Computed values

SevenNet-l3i5+D3(BJ) (machine-learned potential) run on Cs2AgCoI5Cl in Cm, No. 8 finished: E_form = -0.99 eV atom⁻¹
vdW-DF-C09 run on Y4Ir2Pd in R-3m, No. 166 (remark: doubtful: it includes the strain energy of another functional's geometry) finished: E_form = -0.82 eV atom⁻¹
optB88-vdW run on Na2Li2PbSb2 in R-3m (remark: doubtful: it includes the strain energy of another functional's geometry) finished: E_form = -0.46 eV atom⁻¹
r²SCAN+SOC run on PdAgSn4 in P4/mmm (remark: doubtful: it includes the strain energy of another functional's geometry) finished: E_form = -0.10 eV atom⁻¹
r2SCAN run on MoFe4 in I4/m, No. 87 (remark: doubtful: it includes the strain energy of another functional's geometry) finished: E_form = 0.09 eV atom⁻¹
SevenNet-0 (machine-learned potential) run on Tl2Cu2SnSe4 in Fmm2 finished: E_form = -0.32 eV atom⁻¹
r²SCAN+rVV10 run on VSnS4 in Pmn2_1, No. 31 finished: E_form = -0.76 eV atom⁻¹
HSE06 run on LaPd3In2 in P6_3/mmc, No. 194 finished: E_form = -0.88 eV atom⁻¹